{"formula": "Ni3In2S2 shandite", "case": "neutral Ni vacancy, supercell size: 28 atoms, reference: pure elements", "xc": "SevenNet-0 (machine-learned potential)", "formation energy [eV]": 0.6}
{"formula": "WRe3B8", "sg": "Cm, no. 8", "case": "neutral B vacancy (site 4 of 4), supercell size: 24 atoms, reference: pure elements", "xc": "PBEsol", "formation energy [eV]": 3.3}
{"formula": "MgCdZnO3", "sg": "P3m1, no. 156", "case": "neutral Zn vacancy, supercell size: 24 atoms, reference: pure elements", "xc": "AM05", "remark": "doubtful: it includes the strain energy of another functional's geometry", "formation energy [eV]": 5.6}
{"formula": "CuInS2", "sg": "P6_3/mmc, no. 194", "case": "neutral interstitial In, supercell size: 32 atoms, reference: pure elements", "xc": "PET-OMat-S (machine-learned potential)", "formation energy [eV]": 0.3}
{"formula": "HfTi7Si8", "sg": "Fmmm, no. 69", "case": "neutral Ti vacancy (site 2 of 4), supercell size: 32 atoms, reference: pure elements", "xc": "PBEsol", "remark": "doubtful", "formation energy [eV]": 1.4}
{"formula": "Ge7C", "sg": "C2/m, no. 12", "case": "neutral C vacancy, 32-atom simulation cell, C-rich chemical potentials", "xc": "PET-OMat-S (machine-learned potential)", "formation energy [eV]": -0.6}
{"formula": "CaZnF4", "sg": "C2/c, no. 15", "case": "neutral Zn vacancy, supercell size: 24 atoms, reference: pure elements", "xc": "PET-OMat-S+D3(BJ) (machine-learned potential)", "formation energy [eV]": 8.5}
{"formula": "cubic diamond (C)", "case": "neutral H interstitial, supercell size: 54 atoms, reference: pure elements", "xc": "PBE", "remark": "doubtful: it includes the strain energy of another functional's geometry", "formation energy [eV]": 5.4}